DFT results

A neutral Ti vacancy in Ba2ZrTiO6 (P4mm) (40-atom cell) was studied in DFT-LDA, where its total spin magnetic moment of the cell equals 4 Bohr magnetons and its largest on-site spin moment equals 0.448 Bohr magnetons.

Within PBE+D3(BJ), As substituting for Te in In4TeSeS2 (P3m1) (1 in 4) (remark: doubtful) is found to have a total spin magnetic moment of the cell of 0.495 Bohr magnetons and a largest on-site spin moment of 0.092 Bohr magnetons.

Within GGA-PBE, an yttrium-on-hafnium substitution in t-hafnium dioxide (under +0.75% of biaxial strain in the (001) plane, 1 in 8) is found to have a total spin magnetic moment of the cell of 0.998 Bohr magnetons and a largest on-site spin moment of 0.070 Bohr magnetons.

A neutral lithium monovacancy (next to 6 Cl) in Li5Cl4Br (No. 139) (50-atom cell) was studied in GGA-PBE (remark: doubtful), where its total spin magnetic moment of the cell equals 0.313 Bohr magnetons and its largest on-site spin moment equals 0.030 Bohr magnetons.

Within r²SCAN, a neutral chromium monovacancy in chromium trifluoride (No. 167) (32-atom cell) is found to have a total spin magnetic moment of the cell of 18 Bohr magnetons and a largest on-site spin moment of 2.202 Bohr magnetons.

An aluminum-on-silicon substitution (6-fold site) in trisilicon tetranitride (No. 141) (1 in 12) was studied in r²SCAN (remark: doubtful: the moment doesn't fit the electron count, so bands are partly filled on this k-mesh), where its total spin magnetic moment of the cell equals 0.554 Bohr magnetons and its largest on-site spin moment equals 0.073 Bohr magnetons.

A neutral Li interstitial in BiFe2AlO6 (R3) (40-atom cell) was studied in r2SCAN+rVV10, where its total spin magnetic moment of the cell equals 1 Bohr magnetons and its largest on-site spin moment equals 3.728 Bohr magnetons.

Within DFT-LDA, O substituting for N (next to 3 Ge) in Ge3Si3N8 (P-6) (6.25% O) (remark: doubtful) is found to have a total spin magnetic moment of the cell of 0.004 Bohr magnetons and a largest on-site spin moment of 0.000 Bohr magnetons.